Compound, Symmetry, Method, Shear modulus G [GPa], E-modulus [GPa]
cubic PaO2F, Fm-3m, r²SCAN, 72, 199